## ZrTiAs2 [P-3m1], (11-20) surface, 5.5 Å film
SG4 results
E_vac − E_F: 4.0 eV

## YRh₂B₂C [Fmmm]
HSE06 results
calculated E_g: 0.0 eV

## CaGa4 [I4/mmm], La substituting for Ca, 1 in 9
PBEsol results
remark: doubtful
substitutional energy: -0.8 eV

## BiCoO₃ [Pnma]
HSE12+SOC results
calculated minimum direct band gap: 2.357 eV

## Cs₂PdSe₂ [Immm]
HSEsol results
bulk modulus: 30 GPa

## CuGeAsS [R3m], (11-20) facet, 5.7-Å-thick slab
r2SCAN+SOC results
remark: doubtful: it includes the strain energy of another functional's geometry
surface energy per unit area: 0.6 J m-2

## Ir₂ZnGa [P4/mmm], (110) facet, 6.4-Å-thick slab
vdW-DF-C09 results
average DOS within approximately ±0.2 eV of the Fermi level: 0.688 states/eV per atom

## CoPtNi₆ [P-6m2], neutral H in an interstitial position, 24-atom cell, chemical potentials of the pure elements
rMS-RPBEl results
remark: doubtful: it includes the strain energy of another functional's geometry
formation energy: 0.3 eV

## Mn₂CoSn [F-43m], (110) facet, 6.3-Å-thick slab
LDA results
remark: doubtful
DOS spin polarization near E_F: -18.14 %

## HfPd₄Al₃ [R-3m], (11-20) facet, 6.6-Å-thick slab
PET-OMAD-S (machine-learned potential) results
surface energy per unit area: 1.4 J m-2

## Ga3TeSeS [Cm], sheet, 1 layer
PET-OMAD-S+D3(BJ) (machine-learned potential) results
cleavage energy E_cl: 0.5 J m-2

## AgAuCu₂F₁₂ [C2]
LDA results
remark: doubtful: it includes the strain energy of another functional's geometry
ΔH_mix relative to AgCuF₆ (P312) and AuCuF₆ (P312): -8.110 meV atom⁻¹

## Pb₆SSeTe₄ [P1]
PBEsol results
cell length a: 4.455 Å
cell length b: 8.904 Å
c-axis lattice parameter: 9.952 Å

## CsNaLi₄Bi₂ [P3m1]
HSE06 results
formation energy: -0.5 eV per atom

## KTaO₃ [R-3], (10-11) facet, 13.6-Å-thick slab
HSE06 results
calculated E_g: 5.8 eV
experiment: bulk KTaO3 (perovskite): band gap = 3.5 eV (indirect)

## Ti₂Nb₂CN₃ [C2/m]
PBEsol+DMFT results
highest long-lived on-site d-electron moment in the paramagnetic (PM) phase: 0.076 μB
largest equal-time local magnetic moment of any d shell: 1.611 μB

## Ba₆Mg₇ [R-3m], neutral Ba vacancy (15-fold site), periodic cell with 26 atoms
r2SCAN results
average DOS within approximately ±0.4 eV of the Fermi level: 0.985 states/eV per atom

## Cs₂KIrBr₆ [Fm-3m]
SCAN0 results
calculated widest gap in the density of states around E_F: 4.121 eV
calculated electronic gap between occupied and empty levels: 4.121 eV

## RuTlOCl4 [C2/m], sheet, 1 layer
HSE06 results
remark: doubtful
average DOS within approximately ±0.2 eV of the Fermi level: 0.388 states/eV per atom

## Mg₂Cd₃S₂Se₃ [Cm]
r2SCAN+SOC results
calculated E_g: 1.7 eV

## Ba3FeO4 [R-3c], Cu substituting for Fe, 1 in 4
r2SCAN+rVV10 results
total spin moment m_s of the cell: 13 μB
largest local magnetic moment (spin contribution): 3.219 μB

## PdFeOTe [P4/nmm], (100) facet, 7.7-Å-thick slab
PBEsol results
E_vac − E_F: 4.6 eV

## LaPtAuSi2 [P4/nmm]
HISS+SOC results
average DOS within approximately ±0.2 eV of the Fermi level: 0.242 states/eV per atom

## Hf₂CrIn [P4/mmm]
OFR2 results
average DOS within approximately ±0.4 eV of the Fermi level: 0.698 states/eV per atom

## Ba₃LaS₄ [P2/c], (010) facet, 8.7-Å-thick slab
PBEsol results
surface energy per unit area: 0.7 J m-2

## ZnInAsTe [R3m], (11-20) surface, 10.7 Å film
optB86b-vdW results
remark: doubtful: it includes the strain energy of another functional's geometry
surface energy per unit area: 0.5 J m-2

## Ag2In [Pnma], (001) surface, 13.2 Å film
r2SCAN+D4 results
surface energy per unit area: 1.0 J m-2

## TiRuRhZn, film, in (110) orientation,, approx. thickness 9 Å, Ir instead of the outermost Rh
r2SCAN results
average DOS within approximately ±0.2 eV of the Fermi level: 0.635 states/eV per atom

## Cs2CuAuI6 [I4/mmm], (100) surface, 16.1 Å film
r2SCAN results
surface energy per unit area: 0.1 J m-2

## PtPd₂Au [C2/m], (11-20) facet, 5.6-Å-thick slab
PBEsol results
E_vac − E_F: 5.3 eV

## CaAgSeCl [R-3m], Mg substituting for Ag, 1 in 8
r2SCAN+rVV10 results
calculated widest gap in the density of states around E_F: 1.903 eV
calculated electronic gap between occupied and empty levels: 0.000 eV

## SnGe₄Se₃Te₂ [P1], neutral Ge-on-Te antisite defect (3-fold site), periodic cell with 30 atoms
HSE06 results
calculated widest gap in the density of states around E_F: 0.393 eV
calculated electronic gap between occupied and empty levels: 0.000 eV